Calculated properties

compound & symmetry & theory & result \\
\hline
LaHoS$_{3}$ & P2$_{1}$/m, no. 11 & DFT-r2SCAN & average La Bader charge 1.93 e; average Ho Bader charge 1.97 e; average S Bader charge -1.30 e \\
Ca$_{2}$CuIn$_{3}$ & Cm, no. 8 & DFT-r2SCAN & average Ca Bader charge 1.36 e; average Cu Bader charge -0.69 e; average In Bader charge -0.68 e \\
Rb$_{3}$OsO$_{5}$ & Cmcm, no. 63 & DFT-r2SCAN & average Rb Bader charge 0.87 e; average Os Bader charge 2.62 e; average O Bader charge -1.05 e \\
La$_{2}$AuGe$_{3}$ & Imm2, no. 44 & DFT-r2SCAN & average La Bader charge 1.55 e; average Au Bader charge -1.17 e; average Ge Bader charge -0.64 e \\